WMo2Ge3Si3 (Cm), neutral Ge vacancy (next to 3 Mo, 5 Si and 2 W), 27-atom cell | r2SCAN | mean outward shift of the defect site's first shell of neighbours: -0.032 Å | largest shift of a host atom: 0.149 Å
Pd₃Rh (Pm3̄m), neutral palladium on the rhodium site, 32-atom simulation cell | r2SCAN | mean outward shift of the defect site's first shell of neighbours: 0.019 Å | largest shift of a host atom: 0.019 Å
MoNb₂Zr₃N₆ (P6̄m2), neutral vacancy on the nitrogen sublattice (site 2 of 3), 48-atom simulation cell | r2SCAN | mean outward shift of the defect site's first shell of neighbours: 0.008 Å | largest shift of a host atom: 0.047 Å
V2MoSi (P42/mmc), neutral Si vacancy, 32-atom cell | r2SCAN | mean outward shift of the defect site's first shell of neighbours: 0.009 Å | largest shift of a host atom: 0.066 Å
Co₃CeB₂ (P6/mmm), neutral vacancy on the cobalt sublattice, 36-atom simulation cell | PBEsol | mean outward shift of the defect site's first shell of neighbours: 0.019 Å | largest shift of a host atom: 0.094 Å
AlGaInSb₃ (Pm), neutral indium on the gallium site (site 1 of 2), 48-atom simulation cell | r2SCAN | mean outward shift of the defect site's first shell of neighbours: 0.132 Å | largest shift of a host atom: 0.142 Å
ZnTi₃N (P6₃/mmc), neutral nitrogen on the zinc site, 30-atom simulation cell | r2SCAN | mean outward shift of the defect site's first shell of neighbours: 0.012 Å | largest shift of a host atom: 0.105 Å
In3Ga3P4As2 (Pmm2), neutral In vacancy (next to 2 As and 2 P), 24-atom cell | r2SCAN | mean outward shift of the defect site's first shell of neighbours: -0.766 Å | largest shift of a host atom: 2.476 Å
Ni₅Rh₂Ir (I4/mmm), neutral iridium on the nickel site (next to 2 Ir, 6 Ni and 4 Rh), 32-atom simulation cell | r2SCAN | mean outward shift of the defect site's first shell of neighbours: 0.023 Å | largest shift of a host atom: 0.039 Å
matlockite-type BaFCl (P4/nmm), neutral vacancy on the fluorine sublattice, 24-atom simulation cell | r2SCAN | mean outward shift of the defect site's first shell of neighbours: 0.024 Å | largest shift of a host atom: 0.024 Å
Sn₂CuNi₈Sb (Cm), neutral antimony on the copper site, 48-atom simulation cell | r2SCAN | mean outward shift of the defect site's first shell of neighbours: 0.070 Å | largest shift of a host atom: 0.271 Å
Ti₅Mg (P6̄m2), neutral vacancy on the titanium sublattice (site 3 of 3), 24-atom simulation cell | r2SCAN (remark: doubtful: the cell, or its vacuum, may be too small for this result) | mean outward shift of the defect site's first shell of neighbours: -0.001 Å
HfBr₂I₂ (P2/c), neutral vacancy on the hafnium sublattice, 30-atom simulation cell | r2SCAN+D3(BJ) | mean outward shift of the defect site's first shell of neighbours: -0.468 Å | largest shift of a host atom: 1.868 Å
NbBe₁₂ (I4/mmm), neutral vacancy on the beryllium sublattice (10-fold site), 52-atom simulation cell | r2SCAN | mean outward shift of the defect site's first shell of neighbours: -0.018 Å | largest shift of a host atom: 0.077 Å
AlIn₂AsSb₂ (Pm), neutral vacancy on the indium sublattice (site 1 of 4), 24-atom simulation cell | r2SCAN | mean outward shift of the defect site's first shell of neighbours: -0.374 Å | largest shift of a host atom: 0.414 Å
ZrI2Cl (Amm2), neutral I vacancy (site 3 of 3), 32-atom cell | r2SCAN+D3(BJ) | mean outward shift of the defect site's first shell of neighbours: 0.172 Å | largest shift of a host atom: 0.466 Å
FeCo8S8 (Fm-3m), neutral S vacancy (5-fold site), 34-atom cell | PBEsol | mean outward shift of the defect site's first shell of neighbours: 0.021 Å | largest shift of a host atom: 0.135 Å
WMo2Ru5 (Fmm2), neutral W vacancy, 32-atom cell | r2SCAN | mean outward shift of the defect site's first shell of neighbours: -0.021 Å | largest shift of a host atom: 0.078 Å
Ga4Se3Te3 (Cm), neutral Ga-on-Te antisite (site 2 of 3), 30-atom cell | r2SCAN | mean outward shift of the defect site's first shell of neighbours: -0.068 Å | largest shift of a host atom: 0.157 Å
HfFeCo4 (F-43m), neutral Co-on-Hf antisite, 24-atom cell | r2SCAN | mean outward shift of the defect site's first shell of neighbours: -0.086 Å | largest shift of a host atom: 0.233 Å
SnTi₂ZrS₈ (P2/m), neutral vacancy on the sulfur sublattice (site 3 of 4), 24-atom simulation cell | r2SCAN+D3(BJ) | mean outward shift of the defect site's first shell of neighbours: -0.061 Å | largest shift of a host atom: 0.309 Å
Mg3Cd2HgS6 (Cm), neutral S vacancy (site 3 of 6), 36-atom cell | r2SCAN | mean outward shift of the defect site's first shell of neighbours: -0.213 Å | largest shift of a host atom: 0.850 Å
CuNi₄Ta (F4̄3m), neutral vacancy on the copper sublattice, 24-atom simulation cell | r2SCAN | mean outward shift of the defect site's first shell of neighbours: -0.005 Å | largest shift of a host atom: 0.022 Å
AgAu₅Pd₂ (Pbam), neutral vacancy on the gold sublattice (site 2 of 3), 32-atom simulation cell | r2SCAN | mean outward shift of the defect site's first shell of neighbours: -0.041 Å | largest shift of a host atom: 0.090 Å